(dimethylamino)triethyltin at 300 °C by B3LYP-D3(BJ) saddle energies with OrbMol vibrations in transition-state theory and a hole-coating simulation => log10 of the exposure that coats the hole, in Pa·s 1.55
bis(dimethylamido)dimethylgermanium(IV) at a process temperature of 150 °C by B3LYP-D3(BJ) saddle energies with OrbMol vibrations in transition-state theory and a hole-coating simulation => log10 of the exposure that coats the hole, in Pa·s 1.53
BMeCl(OCH2CF3), 375 °C by B3LYP-D3(BJ) saddle energies with OrbMol vibrations in transition-state theory and a hole-coating simulation => log10 of the exposure that coats the hole, in Pa·s 2.43, log10 of the slower surface's coated share -2.42
GeHMe2(NMe2), 350 °C by B3LYP-D3(BJ) saddle energies with OrbMol vibrations in transition-state theory and a hole-coating simulation => log10 of the exposure that coats the hole, in Pa·s 1.98
GeMe2(SMe)(OMe), 200 °C by B3LYP-D3(BJ) saddle energies with OrbMol vibrations in transition-state theory and a hole-coating simulation => log10 of the exposure that coats the hole, in Pa·s 8.38
SiHF2(NMe2), 450 °C by B3LYP-D3(BJ) saddle energies with OrbMol vibrations in transition-state theory and a hole-coating simulation => log10 of the exposure that coats the hole, in Pa·s 4.33, log10 of the slower surface's coated share -2.91
Ge(iPr)Cl2(NHEt), 200 °C by B3LYP-D3(BJ) saddle energies with OrbMol vibrations in transition-state theory and a hole-coating simulation => log10 of the exposure that coats the hole, in Pa·s 2.97, log10 of the slower surface's coated share -0.39
GeH2Cl(NHMe), 250 °C by B3LYP-D3(BJ) saddle energies with OrbMol vibrations in transition-state theory and a hole-coating simulation => log10 of the exposure that coats the hole, in Pa·s 2.14, log10 of the slower surface's coated share -1.55